First-principles data

At the PBEsol on r²SCAN+rVV10 geometries level, anatase TiO2 with magnesium replacing 1 of the titanium atoms and 1 magnesium interstitial in every 16 formula units (lowest arrangement found, stress-free, space group Pmm2, the ideal anatase cell's axes a ≤ b) (remark: not checked against measurements) shows an average BEC of Mg along a of 2.12 e, a mean Mg BEC along b of 2.11 e, an average Born effective charge of Mg along the c axis of 2.10 e, an average BEC of Ti along a of 6.41 e, a mean Ti BEC along b of 6.24 e and an average Born effective charge of Ti along the c axis of 5.58 e.
At the PBEsol level, Fe on Si's site in CoSi2 in Fm-3m shows a local magnetic moment of the Fe defect atom, positive when parallel to the cell's total moment of 1.76 Bohr magnetons.
At the r²SCAN+rVV10 with HSE06 band edges level, boron-site phosphorus (PB) in h-BN in P6_3/mmc, no. 194 shows a ZPL position for electron capture by a center of charge +1 of 3.83 eV, a dFC (electron capture, initial charge state +1) of 1.05 eV, a mean phonon energy ħω for electron capture at q = +1 of 99 meV, a HR factor S, lower limit (e⁻ capture, charge state +1) of 10.6, a classical barrier for nonradiative electron capture in the +1 charge state of 1.86 eV and a photoluminescence linewidth at room temperature for recombination of a conduction-band electron with the defect in charge state +1 of 0.77 eV.
At the one-shot HSE06 on r²SCAN+rVV10 orbitals and geometries level, a slab model of the antipolar orthorhombic Pbca ZrO2 (211) surface (free-standing, 5 cation layers) (indexed on a 10.1 × 5.3 × 5.1 Å cell, with 4 H2O taken up on each face per 91 Å² cell) (remark: not checked against measurements; sensitive to the arrangement of H; the k-mesh can miss a band edge) shows an ionization energy averaged over both surfaces of 7.17 eV, an electron affinity χ (two-surface average) of 1.54 eV and a calculated VBM–CBM gap (counting any surface states) of 5.64 eV.
At the LDA level, polar orthorhombic (Pca21) HfO2 with Mg on 3.12% of the cation sites and compensating vacancies on 1.56% of the O sites (clamped to the polar phase's (001) plane at -3% biaxial strain, in its own lowest orientation, one quasi-random Hf31MgO63 cell) (remark: not checked against measurements) shows a shortest axis of the pseudocubic unit cell of 4.826 Å, a middle pseudocubic lattice parameter of 5.019 Å and a largest pseudocubic lattice parameter of 5.235 Å.
According to r²SCAN+rVV10//rev-vdW-DF2, MoO(OH)I2* dissociation into MoOI2* and OH* on Mo(110) (remark: this method puts whole depositions too far uphill) has a reaction energy at infinite separation of the adsorbed species of -0.26 eV.
According to HISS + transition-state theory with r²SCAN prefactors, O vacancy in amorphous In–Ga–Zn–O with a cation ratio In:Ga:Zn of 3:2:1 (mean over samples) (remark: a learned potential made the glass; not checked against measurements) has a log D (base 10, D in cm²/s) for the +2 charge state at 100 °C of -21.8, a log D (base 10, D in cm²/s) for the +2 charge state at 200 °C of -17.4, a log D (base 10, D in cm²/s) for the +2 charge state at 300 °C of -14.5 and a log D (base 10, D in cm²/s) for the +2 charge state at 400 °C of -12.5.
According to LAK on r²SCAN geometries, a Zn atom (bonded to 5 O; 2.57 Å from the defect) at interstitial H (charge -1; as a hydroxyl; nearest metals Zn at 2.5 Å, Zn at 2.5 Å, Zn at 2.6 Å, In at 2.7 Å and In at 2.7 Å) in amorphous In-Ga-Zn oxide (In:Ga:Zn = 2:1:3) (remark: such values missed their lab check; a learned potential made the glass; metals trap two of the electrons, and in HSE06 such forms are almost never as stable as charge +1; includes a lasting rearrangement of the glass) has a ⁶⁷Zn quadrupolar coupling constant C_Q of -29.3 MHz.